Computed values

crystal  space group  system  lab value  method  remark  result
Hf$_{2}$SSe$_{2}$Te  No. 156  -  -  HSE06+D3(BJ)  -  lowest optical-branch frequency at the BZ center (negative for an imaginary mode) 27.50 cm-1
Y-Au-Li compound Y$_{4}$Au$_{3}$Li  No. 123  +2.4% biaxial strain in the (001) plane  -  PET-OMat-S (machine-learned potential)  -  lowest optical-branch frequency at the BZ center (negative for an imaginary mode) 31.97 cm-1
IrSSb  No. 29  -  -  DFT-PBEsol  -  lowest optical-branch frequency at the BZ center (negative for an imaginary mode) 106.8 cm-1; mean κ$_{lat}$ (T = 300 K) 25.34 W/(m·K); Tr(κ$_{L}$)/3 at room temperature with zero isotopic mass variance 25.82 W/(m·K)
Al$_{2}$SSe$_{2}$  No. 109  -  -  r2SCAN+D3(BJ)  -  lowest optical-branch frequency at the BZ center (negative for an imaginary mode) 65.80 cm-1; mean κ$_{lat}$ (T = 300 K) 4.619 W/(m·K); phonon thermal conductivity perpendicular to the c-axis at room temperature 4.806 W/(m·K); κ$_{L}$,c(300 K) 4.246 W/(m·K); Tr(κ$_{L}$)/3 at room temperature with zero isotopic mass variance 4.681 W/(m·K)
MgCd$_{2}$Zn$_{2}$O$_{5}$ (magnesium cadmium zinc oxide)  No. 160  -1% biaxial strain in the (10-10) plane  -  SevenNet-0+D3(BJ) (machine-learned potential)  -  lowest optical-branch frequency at the BZ center (negative for an imaginary mode) 34.45 cm-1
Pb$_{2}$SSe$_{2}$Sn$_{2}$Te  No. 8  +3% biaxial strain in the (001) plane  -  DFT-PBEsol  doubtful: differences from other cells or methods may come from unequal k-meshes, smearings or other settings  lowest optical-branch frequency at the BZ center (negative for an imaginary mode) -50.87 cm-1
VN (vanadium nitride)  No. 189  on the lattice of TiN  -  DFT-HSE06  -  lowest optical-branch frequency at the BZ center (negative for an imaginary mode) 215.3 cm-1
ZrCu2Zn  Fm-3m  -  -  PET-OMAD-S (machine-learned potential)  -  lowest optical-branch frequency at the BZ center (negative for an imaginary mode) 134.3 cm-1
Sr-Ti-Ir compound SrTi$_{2}$Ir$_{3}$  No. 123  -  -  DFT-r2SCAN  -  lowest optical-branch frequency at the BZ center (negative for an imaginary mode) 63.09 cm-1
Hg4ZnSSe4  R3m  on the lattice of Cd4ZnSSe4  -  DFT-PBEsol  -  lowest optical-branch frequency at the BZ center (negative for an imaginary mode) 16.66 cm-1
MgBiO$_{3}$ (magnesium bismuth oxide)  No. 148  +2% biaxial strain in the (10-10) plane  -  DFT-HSE06  -  lowest optical-branch frequency at the BZ center (negative for an imaginary mode) 94.26 cm-1
Sr-Zn-In compound Sr$_{4}$ZnIn  No. 123  -  -  DFT-PBEsol  -  lowest optical-branch frequency at the BZ center (negative for an imaginary mode) 35.27 cm-1
A-type O$_{3}$Y$_{2}$  -  -  O3Y2 (Ia-3): electronic permittivity = 3.64, refractive index = 1.92 (at 589 nm)  DFT-PBEsol  -  lowest optical-branch frequency at the BZ center (negative for an imaginary mode) 139.8 cm-1; ε$_{∞}$ (isotropic average) 4.502; n$_{∞}$ (orientational average) 2.122; linear birefringence (e-ray index minus o-ray index) -0.043
Ba$_{2}$H$_{2}$I$_{2}$OS  No. 8  -  -  rVV10  -  lowest optical-branch frequency at the BZ center (negative for an imaginary mode) 49.26 cm-1
Hf$_{2}$N$_{2}$Se  No. 194  -  -  DFT-PBEsol  -  lowest optical-branch frequency at the BZ center (negative for an imaginary mode) 53.68 cm-1; ε$_{∞}$ (isotropic average) 9.710; n$_{∞}$ (orientational average) 3.116; linear birefringence (e-ray index minus o-ray index) 0.115
Cd$_{5}$S$_{3}$Se$_{2}$  No. 119  -  -  DFT-PBEsol  -  lowest optical-branch frequency at the BZ center (negative for an imaginary mode) 35.47 cm-1